DFT results

PET-OMat-S (machine-learned potential) run on Cs2VPbI6 (space group Fm-3m) finished: isotropic shear modulus μ (Hill approximation) = 8.61 GPa, Hill-averaged Young's modulus = 22.30 GPa, elastic tensor component C11 = 38.09 GPa, elastic tensor component C12 = 8.10 GPa, elastic tensor component C44 = 5.84 GPa
SevenNet-l3i5 (machine-learned potential) run on Ru2Cu3 (space group R-3m) finished: isotropic shear modulus μ (Hill approximation) = 48.81 GPa, Hill-averaged Young's modulus = 133.9 GPa, elastic tensor component C11 = 276.4 GPa, elastic tensor component C12 = 151.3 GPa, elastic tensor component C13 = 109.8 GPa, elastic tensor component C33 = 274.4 GPa
MACE-MPA-0 (machine-learned potential) run on Ga2AlAs3 (space group I-4m2) finished: isotropic shear modulus μ (Hill approximation) = 33.95 GPa, Hill-averaged Young's modulus = 87.82 GPa, Voigt-Reuss-Hill Poisson ratio ν_VRH = 0.293, empirical Vickers hardness estimate = 5.126 GPa, longitudinal sound velocity v_l (polycrystalline) = 5.026 km/s, polycrystalline transverse sound velocity = 2.718 km/s
TPSS run on WZ aluminium arsenide finished: isotropic shear modulus μ (Hill approximation) = 39.67 GPa, Hill-averaged Young's modulus = 100.3 GPa, elastic tensor component C11 = 129.0 GPa, elastic tensor component C12 = 47.84 GPa, elastic tensor component C13 = 33.98 GPa [experimental value: AlAs (F-43m): shear modulus = 42.4 GPa, Young's modulus = 116 GPa]
Stillinger-Weber (force field) run on Hg4SeS3 (space group P-43m) finished: isotropic shear modulus μ (Hill approximation) = 22.68 GPa, Hill-averaged Young's modulus = 60.81 GPa, elastic tensor component C11 = 86.38 GPa, elastic tensor component C12 = 52.39 GPa, elastic tensor component C44 = 27.50 GPa, Voigt-Reuss-Hill Poisson ratio ν_VRH = 0.341
PET-OMat-S+D3(BJ) (machine-learned potential) run on WMoSSe3 (space group Cm) finished: isotropic shear modulus μ (Hill approximation) = 36.07 GPa, Hill-averaged Young's modulus = 89.10 GPa, Voigt-Reuss-Hill Poisson ratio ν_VRH = 0.235
GGA-PBE run on hexagonal lanthanum(III) oxide finished: isotropic shear modulus μ (Hill approximation) = 36.75 GPa, Hill-averaged Young's modulus = 99.51 GPa, elastic tensor component C11 = 196.1 GPa, elastic tensor component C12 = 117.3 GPa, elastic tensor component C13 = 77.22 GPa
SevenNet-0 (machine-learned potential) run on Zr3Co3Ge2Si (space group P-6) finished: isotropic shear modulus μ (Hill approximation) = 49.83 GPa, Hill-averaged Young's modulus = 135.0 GPa, elastic tensor component C11 = 205.3 GPa, elastic tensor component C12 = 117.2 GPa, elastic tensor component C13 = 136.6 GPa, elastic tensor component C33 = 201.6 GPa
PET-MAD-S 1.6 (machine-learned potential) run on Sr3CdF8 (space group Pm-3m) finished: isotropic shear modulus μ (Hill approximation) = 31.62 GPa, Hill-averaged Young's modulus = 83.92 GPa, elastic tensor component C11 = 135.7 GPa, elastic tensor component C12 = 53.48 GPa, elastic tensor component C44 = 26.50 GPa, Voigt-Reuss-Hill Poisson ratio ν_VRH = 0.327
r²SCAN run on lead(II) metasilicate (space group Pm-3m), using the PbGeO3 cell parameters finished: isotropic shear modulus μ (Hill approximation) = 87.74 GPa, Hill-averaged Young's modulus = 216.8 GPa, elastic tensor component C11 = 174.8 GPa, elastic tensor component C12 = 117.5 GPa, elastic tensor component C44 = 177.3 GPa [experimental value: unstrained PbSiO3 (amorphous): Young's modulus = 44.08 GPa]
GGA-PBEsol run on trigonal elemental selenium (space group P3121) (remark: doubtful: it relaxed to a cell whose proportions differ from the given one's by over 8%) finished: isotropic shear modulus μ (Hill approximation) = 19.70 GPa, Hill-averaged Young's modulus = 48.25 GPa, elastic tensor component C11 = 37.12 GPa, elastic tensor component C12 = 10.50 GPa, elastic tensor component C13 = 28.91 GPa [experimental value: shear modulus = 9.2 GPa (trigonal, isotropic value for single-crystal data), Young's modulus = 24 GPa, C11 = 18.7 GPa (hexagonal, single crystal, 300 K), C12 = 7.3 GPa (trigonal, single crystal, 298 K), C13 = 25.2 GPa (trigonal, single crystal, 298 K)]
PET-OMAD-S+D3(BJ) (machine-learned potential) run on Sr3CaSe4 (space group Cmmm) finished: isotropic shear modulus μ (Hill approximation) = 30.35 GPa, Hill-averaged Young's modulus = 75.70 GPa